First-principles data

formula  symmetry  system  theory  remark  result  measured
orthorhombic Fe3CoPd4Ni4  Pmm2  +1.6% biaxial strain in the (001) plane  MACE-MPA-0 (machine-learned potential)  -  E_strained − E_unstrained 4.727 meV atom⁻¹; average in-plane stress (σ_xx + σ_yy)/2 (tensile > 0) 3.537 GPa  -
monoclinic SiGe2N4  P21/m  +1% biaxial strain in the (010) plane  PBEsol  -  mean atomic volume 11.9 Å^3/atom  -
monoclinic Sn3WO8  P2  -  PBE  -  formation enthalpy -1.66 eV atom⁻¹  -
orthorhombic W4Mo  Fmmm  -1% biaxial strain in the (100) plane  PBE  -  cell length a 3.206 Å; unit-cell parameter b 4.456 Å; cell length c 22.28 Å; crystallographic density D_x 17.35 g cm⁻³; mean NN distance 2.741 Å; shortest center-to-vertex distance in the W coordination polyhedron 2.738 Å  -
tetragonal Ba2CaWO6  I4/m  -  PBE  -  minimum optical phonon frequency ω_min at the Γ point (imaginary modes negative) 23.29 1/cm; average high-frequency dielectric constant 4.472; static refractive index n(0) averaged over directions 2.115; extraordinary minus ordinary refractive index 0.016  -
hexagonal MoAsI  P-6m2  -  rev-vdW-DF2  -  mean atomic volume 21.6 Å^3/atom  -
monoclinic Zr5CN4  C2/m  +0.8% biaxial strain in the (100) plane  r2SCAN  -  mean atomic volume 12.4 Å^3/atom  -
tetragonal PbHgSSe  P4/mmm  -  MACE-MPA-0 (machine-learned potential)  without LO-TO splitting  top zone-centre optical mode 113 1/cm  -
anatase (TiO2)  -  +3% shear strain between [100] and [001]  PBEsol  -  minimum optical phonon frequency ω_min at the Γ point (imaginary modes negative) 140.3 1/cm; average high-frequency dielectric constant 6.718; static refractive index n(0) averaged over directions 2.592  unstrained TiO2 (anatase, I41/amd): electronic permittivity = 6.25 (single crystal, from square of refractive index), refractive index = 2.5 (rounded value)
LuCoF6  P42/mcm  -  r2SCAN  -  net spin moment 0.50 μ_B/atom  -
Ba2TiSnO6  Amm2  +1.6% uniaxial strain along [100]  PET-OMat-S (machine-learned potential)  -  E_strained − E_unstrained 2.087 meV atom⁻¹; uniaxial stress σ (positive in tension) 2.887 GPa  -
trigonal Zn3SeTe2  P3m1  -  PBEsol  -  crystallographic density D_x 5.655 g cm⁻³; mean NN distance 2.529 Å; cell length a 4.190 Å; cell length c 10.24 Å; mean distance d_avg of the 4 nearest atoms from the Zn site 2.566 Å  -
tetragonal K2ClBr  P4/mmm  at 3 GPa  SCAN  -  electron effective mass m* 0.40 m₀  -
Ru11Pt  Pmm2  +1.5% uniaxial strain along [100]  LDA  -  calculated band-gap energy 0.00 eV  -
monoclinic ZrSnS2Se2  Cm  -  r²SCAN+D3(BJ)  -  mean atomic volume 24.7 Å^3/atom  -
tetragonal SrCuMnAs2  I-4m2  -  PBEsol  -  mean atomic volume 19.4 Å^3/atom  -